DFT-r2SCAN predicts that ordered Hf0.5Zr0.5Se2(11-20) (R-3m, rhombohedral) (film 7.4 angstroms in thickness) has a surface energy σ of 0.32 J/m2.

vdW-DF-cx gives a substitutional selenium impurity in S (P3121, trigonal) (sublattice concentration 1/27) a computed largest energy gap near the Fermi level of 2.358 eV and a computed E_LUMO − E_HOMO of 2.358 eV. Experiment gives undoped S (Fddd) a band gap of 2.6 eV (300 K).

DFT (LDA) predicts that the (100) surface of Hf3ZrN4 (Imm2) (4.7 Å film) has a ⟨d_NN⟩ of 2.082 Å, a distance between the top and bottom atomic planes of the slab of 3.020 Å and a shortest interatomic distance of 2.025 Å.

PBE+D3(BJ) gives a neutral silicon monovacancy (site 1 of 2) in ordered Ge0.25Si0.75O2 (Cmmm, orthorhombic) (simulation box of 24 atoms) (remark: doubtful: the moment doesn't fit the electron count, so bands are partly filled on this k-mesh) a total spin moment per cell of 3.689 Bohr magnetons and a max. atomic spin moment m_s of 0.545 Bohr magnetons.